Calculated properties

When intermetallic NiPd [Pm-3m] is calculated with WC, the net magnetic moment μ is 0.50 μB/atom.
When Fe5Co2PdNi2 [P4/mmm] (at 6 GPa) is calculated with r2SCAN, the net magnetic moment μ is 2.05 μB/atom.
When Bi2RuAlO6 (bismuth ruthenium aluminum oxide) [Fm-3m] is calculated with WC (remark: doubtful), the net magnetic moment μ is 0.06 μB/atom.
When LiCrS2 (lithium chromium sulfide) [C2/m] (+1% [001] uniaxial strain, lateral dimensions fixed) is calculated with r2SCAN, the net magnetic moment μ is 0.00 μB/atom.
We ran PBE on EuSnO2Cl2 [P4mm] and found that its net magnetic moment μ is 1.08 μB/atom.
When Gd3LaO4Cl4 [Amm2] is calculated with PBE+U, the net magnetic moment μ is 0.00 μB/atom.
When Fe6CoPd [Amm2] is calculated with r2SCAN, the net magnetic moment μ is 2.38 μB/atom.
We ran LDA on ordered MnGa0.5Al0.5 [Pmmm] (spins antiparallel between neighbouring (010) planes) and found that its net magnetic moment μ is 0.00 μB/atom.
When inverse trirutile Cr2WO6 [P42/mnm] (spins ferromagnetic) is calculated with r2SCAN, the net magnetic moment μ is 0.67 μB/atom.
We ran LDA on intermetallic TiNbCu3 [I4mm] and found that its net magnetic moment μ is 0.00 μB/atom.
We ran PBEsol on Fe2CoPt5 [P4/mmm] and found that its net magnetic moment μ is 1.26 μB/atom.
When WMo2VSe8 (tungsten molybdenum vanadium selenide) [P-6m2] is calculated with LDA, the net magnetic moment μ is 0.04 μB/atom.